First-principles data

formula; case; method; remark; ΔG‡ relative to separated reactants for 2 Si-O bonds forming, Si-Si bond breaking, O-O bond breaking and 2 H transfers, 25 °C [kJ mol⁻¹]
aqueous oxidation of the Si-Si bond of Si(BH3⁻)(SiH3)(OH)-SiH3 (a cluster model of silicon with boron) by peracetic acid; concerted oxidation with 3 additional explicit waters, etchant concentration 1 mol L⁻¹; LC-ωPBE-D3(BJ)/SMD//B3LYP-D4; this method missed its lab check; 110.7